GGA-PBEsol predicts that AlFe (Pm-3m, cubic) has a lattice parameter a of 2.855 Å, a theoretical density of 5.907 g/cm³, an average nearest-neighbor distance ⟨d_NN⟩ of 2.473 Å and a min. internuclear distance of 2.473 Å. Measurements on it find a = 2.9 Å (B2, κ2 phase in aluminium bronze) and a density of 5.6 g/cm³.

LDA gives BaAg2TiS4 (I222, orthorhombic) (remark: without LO-TO splitting) a highest Γ-point phonon frequency of 417 cm⁻¹.

revPBE+D3(BJ) gives the (11-20) surface plane of sodium bismuth sulfide (NaBiS2) (R-3m, rhombohedral) (film 8.0 angstroms in thickness) an IP of 4.65 eV.

PBE+D3(BJ) predicts that a neutral Cl interstitial in beta-TiCl3 (P63/mcm) (24-atom cell, Ti-rich) has an energy of formation of 2.54 eV.

HSE06@PBE gives CdZn2O3 (C2, monoclinic) a calculated band gap of 1.71 eV.

GGA-PBEsol gives Ge_{Si} in CaF2-type nickel disilicide (1/16 substitution) a density of states N(E) averaged over approximately E_F ± 0.4 eV of 0.289 states/eV per atom.

EAM (force field) gives MgAl2 (Cmcm, orthorhombic) a volume per atom of 18.5 Å³ per atom.

GGA-PBEsol predicts that Li3Ca (Pm-3m, cubic) has a density of states N(E) averaged over approximately E_F ± 0.4 eV of 0.743 states/eV per atom, a direction-averaged ω_p of 5.566 eV, a ⟨ρλ⟩ (orientational average) of 10.28 10⁻¹⁶ Ω m² and an alloy formation energy referenced to the Fm-3m phases of calcium and lithium of 60.28 meV per atom.

GGA-PBE gives SrHfRu2Ge2 (Pmn21, orthorhombic) a lattice parameter a of 4.427 Å, a unit-cell edge length b of 7.390 Å, a cell length c of 7.121 Å, a theoretical density of 8.747 g/cm³, an average nearest-neighbor distance ⟨d_NN⟩ of 2.610 Å and a min. internuclear distance of 2.494 Å.

PET-OMat-S (machine-learned potential) gives neutral Vac_{Sn} (site 3 of 6) in Sn3Si2 (Cm, monoclinic) (30-atom cell, Si-rich growth conditions) an energy of formation of 1.69 eV.

GGA-PBE gives Ru_{Fe} in C15 LuFe2 (Fd-3m, cubic) (1/16 substitution) a lattice parameter a of 7.167 Å, an average nearest-neighbor distance at the 6-coordinate dopant site of 2.583 Å and a relative change in volume per atom of 1.139 %.

revPBE predicts that TiMo (Cmmm, orthorhombic) has a ΔE_f of -0.07 eV per atom.

PBE0@PBE gives InGaO3(0001) (R-3, rhombohedral) (film 9.5 angstroms in thickness) a calculated band gap of 3.92 eV. In experiments on bulk InGaO3 (β-Ga2O3 type, C2/m), the band gap is 3.3 eV (approximate).

LDA predicts that F_{S} (site 2 of 3) in TiSn3S4Se4 (Cm, monoclinic) (1/8 substitution) (remark: doubtful: it includes the strain energy of another functional's geometry) has a substitution energy E_sub of -2.94 eV.

HSE predicts that CrAlO2Cl2 (Pmm2, orthorhombic) has a largest local spin magnetic moment μ_spin of 2.470 Bohr magnetons.

optB86b-vdW gives Sc_{Ti} in hexagonal titanium diboride (1/8 substitution) a substitution energy E_sub of 0.60 eV.

PBE+D3(BJ) predicts that an isolated sheet of Al2SeS (P63mc, hexagonal) (3 monolayers) (remark: doubtful) has an IP of 5.60 eV.

revTPSS predicts that YScInN3(110) (I4mm, tetragonal) (film 9.4 angstroms in thickness) has a calculated smallest valence-to-conduction band gap at the same k-point of 0.942 eV.

LDA gives a neutral Ti vacancy (site 3 of 4) in Ti8N5 (P-4m2) (26-atom cell) a density of states N(E) averaged over approximately E_F ± 0.4 eV of 0.587 states/eV per atom.

SevenNet-0 (machine-learned potential) gives L10 MnGa(101) (P4/mmm, tetragonal) (film 8.7 angstroms in thickness) a specific surface energy of 1.24 J m-2.

r²SCAN gives the (100) surface of T′-La2CuO4 (I4/mmm) (5.9 Å film) a vacuum work function of 4.40 eV.

GGA-PBE predicts that HfZr(10-10) (R-3m, rhombohedral) (film 5.4 angstroms in thickness) has a vacuum work function of 3.27 eV.

r²SCAN gives PbSnS2(010) (Amm2, orthorhombic) (film 6.2 angstroms in thickness) an average nearest-neighbor distance ⟨d_NN⟩ of 2.543 Å, a film thickness (nucleus to nucleus) of 3.961 Å and a min. internuclear distance of 2.361 Å.

GGA-PBE predicts that C_{N} (site 2 of 3) in B4N3P (Cm, monoclinic) (1/15 substitution) (remark: doubtful: it includes the strain energy of another functional's geometry) has a substitution energy E_sub of 1.91 eV.